Simulation summary

formula & space group & theory & reflectance (450 nm) [%] & reflectance (550 nm) [%] & reflectance (633 nm) [%] & reflectance (650 nm) [%] \\
\hline
Y2Rh3PtGa4 & P-4m2 & DFT (r2SCAN) & 53 & 50 & 53 & 56 \\
Ag$_3$Mg$_2$SnS$_6$ & C2/m, #12 & DFT (r2SCAN) & 24 & 24 & 21 & 21 \\